First-principles data

Within LAK on r2SCAN geometries, anatase TiO2 (I41/amd) with H on 3.12% of the O sites (1.8×10²¹ cm⁻³) (periodic array of neutral dopants, at the undoped r2SCAN lattice, no spin-orbit coupling) (remark: the same calculation in HSE06 missed its lab check) is found to have a calculated doped-minus-undoped band gap difference using the host-like band edges of 0.163 eV. Within optB88-vdW on rev-vdW-DF2 geometries, an ordered monolayer of the carboxylic acid C9H18O2 (R-COOH → RCOO* + ½ H2, R = octyl) on bare Ti(0001) substrate (3.85 × 10¹⁴ molecules/cm², 2 per cell) (remark: not checked against measurements; r2SCAN+rVV10's magnetism here may be an artefact; noisy by about 0.05 eV) is found to have a WF of the uncoated surface of 4.58 eV. Within r2SCAN, V_Si near the interface of Si0.5Ge0.5 grown pseudomorphically on Si(001) (Δz = 7.5 Å into Si from interface 1, site with coordination 4 (all Si)) (remark: one site in one model; shallow levels aren't counted) is found to have a stable defect charge at EF − EV = 0, with EV that of Si0.5Ge0.5 of 0.00 e and a charge state with the lowest formation energy for EF at the CBM of Si0.5Ge0.5 of -2 e. Within r2SCAN, Ni incorporated on the Al sublattice in MgAl2O4 spinel is found to have a number of unpaired electrons in the +1 charge state of 0.0, a number of unpaired electrons in the 0 charge state of 1, a number of unpaired electrons in the -1 charge state of 2, a m_loc(Ni), q = 0, PAW-sphere projection of 0.83 μ_B and a m_loc(Ni), q = -1, PAW-sphere projection of 1.63 μ_B. A surface Zn atom (bonded to 2 O and 2 F, and to O of the adsorbate; 1.0 Å below the adsorbate-free surface's top heavy atom) beside intact adsorbed RuO4 on fluorinated w-ZnO(10-10), 11.9 F nm⁻² (coverage = 0.75/nm2) was studied in r2SCAN ΔSCF on r2SCAN+rVV10 geometries (remark: its lab check passed, but had no case like this; the surface is metastable, as it has a lower form), where its Zn 2p3/2 relative binding energy (substrate line set to zero) equals 0.14 eV, its ΔBE_initial(Zn 2p3/2) vs. substrate peak equals -0.20 eV and its final-state relaxation term in BE(Zn 2p3/2) − BE(substrate Zn 2p3/2) equals 0.34 eV. near-interface N_O plus H in an a-HfO2/a-In2O3 stack (5.5 Å deep in a-In2O3, measured from interface 1) was studied in TASK (remark: one site in one model; a metastable level in HSE06; the glass itself may hold the carrier; the passivant doesn't stay bonded at the defect; includes a wider rearrangement of the stack; the same calculation in HSE06 missed its lab check), where its (+2/+1) charge transition level above the a-In2O3 VBM equals 0.25 eV. SiH2CH3 adsorbed on Si-terminated tetragonal MoSi2(112) precovered with 3.6 (Cp) per nm² (A = 1.65 nm²) was studied in r2SCAN+rVV10//rev-vdW-DF2 (remark: the same calculation in rev-vdW-DF2 missed its lab check on clean surfaces; the layer rearranges into a higher form than its reference, and a lower one may exist; the search may have missed a lower arrangement of the layer; the clean surface's cell may differ in width), where its ΔE_ads relative to the clean surface (positive = weaker adsorption) equals 0.66 eV. the metathesis reaction HfH(CH3O)3 + BH3 → HfH2(CH3O)2 + BH2OCH3 in the gas phase was studied in CCSD(T)//ωB97X-D3(BJ) (remark: not checked against measurements), where its ΔH of reaction at 298 K equals 36.0 kJ mol⁻¹. Within HSE06, S on P's site next to a vacancy of Ga in zinc-blende GaP [F-43m] (charge 0, spin 1, about C3v symmetry, nucleus: Ga with 4 P at 2.34 to 2.37 Å, 2.34 Å from the atom with the most spin, mean of 3 alike) (remark: the isotropic part lacks core polarization) is found to have a ⁶⁹Ga isotropic hyperfine coupling of -23.9 MHz and an anisotropic part (A∥ − a_iso)/2 of the ⁶⁹Ga hyperfine interaction of 0.83 MHz. Within optB88-vdW//rev-vdW-DF2, the reaction CH3CH2I* → CH3CHI* + H* on Ru(0001) precovered with 1.3 DMPD per nm² (1.59 nm² cell, dmpd: 2,4-dimethylpentadienyl) (remark: not checked against measurements) is found to have a reaction energy with each species adsorbed separately of 0.03 eV. An O atom (bonded to 2 Ga and 1 Zn; 3.23 Å from the defect) at an O vacancy (charge 0; the missing O was bonded to 1 Ga and 3 Zn; nearest metals Zn at 1.6 Å, Zn at 1.6 Å, Zn at 1.9 Å, Ga at 2.2 Å and Ga at 3.2 Å) in a-GaZnO (Ga:Zn = 1:1) was studied in r2SCAN (remark: not checked against measurements; a learned potential made the glass; with the core hole its sign may differ), where its initial-state O 1s core-level binding energy shift relative to the O average in the defect-free film equals -0.46 eV and its ΔEB(O 1s, initial state) with respect to the same site in the defect-free cell equals -0.14 eV. An O atom (bonded to 3 In and 1 Zn; 3.29 Å from the defect) at two interstitial H from a split H2 (charge 0; as one H on metal and a hydroxyl; the metals nearest to either H are Zn at 1.6 Å, In at 2.7 Å, In at 2.8 Å, Zn at 2.8 Å and In at 3.1 Å) in amorphous In-Ga-Zn oxide (In:Ga:Zn = 2:1:2) was studied in r2SCAN (remark: not checked against measurements; a learned potential made the glass; with the core hole its sign may differ), where its initial-state O 1s core-level binding energy shift relative to the O average in the defect-free film equals 0.20 eV and its ΔEB(O 1s, initial state) with respect to the same site in the defect-free cell equals -0.23 eV. HCOOH(ads) on Cl-precovered Ir(111) with an Cl areal density of 7.8 × 10^14 cm⁻² (A = 1.03 nm²) was studied in rev-vdW-DF2 (remark: this method missed its lab check on clean surfaces; the search may have missed a lower arrangement of the layer; it binds differently on the clean surface), where its ΔE_ads relative to the clean surface (positive = weaker adsorption) equals 0.45 eV. The complex formed by Zr incorporated on the Si sublattice and As incorporated on the Si sublattice in α-quartz SiO2 (charge 0, spin 1/2, about C1 symmetry, nucleus: Zr with 5 O at 1.92 to 2.84 Å, part of the defect, 3.25 Å from the atom with the most spin) was studied in DD-PBE0 on HSE06 geometries (remark: this charge is never the stable one; the isotropic part lacks core polarization), where its anisotropic component (A∥ − A_iso)/2 of the ⁹¹Zr hyperfine tensor equals -0.19 MHz. Within B3LYP-D4/C-PCM, the first intermediate in the aqueous cleavage of the Si-H bond of SiH(NH2)2-H (a cluster model of hydrogen-rich nitride or polysilazane) by F⁻ (3 further explicit waters, etchant at 1 mol/L, associative path; at this point: adduct) is found to have a r(Si–H_leaving) of 1.485 Å, a silicon–oxygen distance in the new bond of 1.708 Å and an angle θ between the newly formed bond and the bond to the leaving group (LG) of 97 degrees. V segregant at the N-terminated Cu(111)/TiN(111) coincidence interface (one solute per 0.66 nm² of interface, lattice-matched at 4:3 surface cells with a 30° twist, mismatch strain of -2.4% and -2.4% taken up by TiN) was studied in RPBE (remark: the same calculation in r2SCAN missed its lab check; an idealized interface, with no sites tried inside the TiN; the two sides sheared, so it depends on the coverage), where its Rice-Wang change in work of separation per solute atom, solute on the TiN fracture surface (negative if embrittling) equals -0.69 eV. the aqueous oxidation of the Si-Si bond of SiH(SiH3)(OH)-SiH3 (a cluster model of silicon) by peracetic acid with HF (3 further explicit waters, etchant at 1 mol/L, its parts already together, multistep oxidation) was studied in B3LYP-D4/C-PCM (remark: this method missed its lab check), where its Gibbs free energy rise ΔG (25 °C, between the two barrier-defining points of ωB97M-V) equals 73.8 kJ mol⁻¹. Within r2SCAN with half a core hole, an O atom (neighbours Ga at 1.91 Å (which has 4 O), Zn at 1.96 Å (4 O), In at 2.24 Å (6 O), In at 2.33 Å (6 O); 2.3 Å from the defect) at an O vacancy (charge +2; the missing O was bonded to 1 In and 2 Ga; nearest metals In at 2.0 Å, Ga at 2.6 Å, Ga at 2.7 Å, Zn at 3.1 Å and Zn at 3.3 Å) in amorphous InGaZnO_x (In/Ga/Zn molar ratio 2/1/1) (1 eV broadening applied, energy calibrant: measured ZnO peak) (remark: such values missed their lab check; a learned potential made the glass) is found to have an O K-edge onset energy (σ = 0.25 Mb) of 531.23 eV, a centroid energy of the O K-edge absorption spectrum between 528 and 548 eV of 538.83 eV, an E_peak (O K-edge XAS, peak 1 of 5) of 533.8 eV, an absorption peak position E_peak at the O K edge (peak 2 of 5) of 535.9 eV, an oxygen K-edge NEXAFS peak position (3rd peak out of 5) of 538.6 eV and an O K-edge XAS peak position (4th of 5 peaks) of 541.3 eV. Within HISS, the complex formed by a substitutional Sb atom and a substitutional P atom in diamond-cubic Ge [Fd-3m, cubic] (total magnetization (μB): 0 for q = +2, 1 for q = +1) (remark: one charge is never the lowest (negative U); the pair isn't bound at some charges; such values missed their lab check) is found to have an E(q = +2, Req of q = +1) − E(q = +2, Req of q = +2) of 0.34 eV, a HR factor, q = +2, starting at the q = +1 geometry of 16, a 1D effective phonon energy ħΩ, charge +2, +2/+1 CCD of 22 meV, a 1D effective phonon energy ħΩ, charge +1, +2/+1 CCD of 17 meV and an emission FWHM at 0 K for hole capture in charge state +1 of 0.20 eV. Within r2SCAN, Cu substituting for Sc at the coincidence interface of Al3Sc(111) with Ta-terminated WC-type TaN(0001) (substituting for Sc 3.6 Å from the interface plane, one solute atom per 0.87 nm², matched at 1:4 surface cells, rotated by 0°, TaN strained by -1.6% and -1.6%) (remark: not checked against measurements; an idealized interface, with no sites tried inside the TaN) is found to have an energy of the segregated solute minus that of the solute on a substitutional site in bulk Al3Sc of -0.06 eV. Within HSE06 + transition-state theory with r2SCAN prefactors, interstitial hydrogen in low-density amorphous InGaZnO4 (5.24 g/cm³) (168-atom supercell, sample 6) (remark: a learned potential made the glass; the activation energy is too high, to judge by measurements) is found to have a log10 D0 (cm²/s), q = +1, 100–400 °C of -1.3. An O atom (bonded to 3 Hf at 2.01 to 2.10 Å; 3.1 Å from the defect's centre; 2.7 Å into the amorphous HfO2 from the interface) at an O vacancy with added 2 H (charge -2; 1.1 Å into the amorphous HfO2 from the interface) in a stack of bilayer of a-HfO2 on top of a-SiO2 was studied in HSE06 ΔSCF (remark: atoms' shifts narrowly missed their lab check; one small model of the interface), where its ΔEB(O 1s) relative to the same atom in the defect-free system equals -0.78 eV. An O atom (bonded to 3 In and 1 Zn; to 2 In and 2 Zn without the defect; 3.80 Å from the defect) at interstitial H (charge -1; as a hydroxyl; nearest metals Zn at 2.3 Å, Zn at 2.3 Å, Zn at 2.6 Å, In at 2.6 Å and In at 2.6 Å) in amorphous In-Zn oxide (In:Zn = 1:5) was studied in r2SCAN (remark: such values missed their lab check; a learned potential made the glass; metals trap two of the electrons, and in HSE06 such forms are almost never as stable as charge +1), where its ¹⁷O NMR quadrupolar coupling parameter C_Q equals 1.80 MHz and its EFG asymmetry parameter η equals 0.85. Within ωB97M-V/C-PCM//B3LYP-D4 with no outer waters, the H⁺-coupled one-electron reduction of aqueous [VO2F3]²⁻ to [VOF3(OH)]²⁻ (remark: the same calculation in ωB97M-V/SMD missed its lab check) is found to have an E°_red (vs. SHE) of 0.92 V.